Computed values

NbVAs4 (Cm), (010) surface, 6.7 Å film; DFT (PBE); mean distance to the nearest neighbour: 2.518 Å; distance between the film's outermost nuclei: 5.208 Å; shortest distance between two atoms: 2.414 Å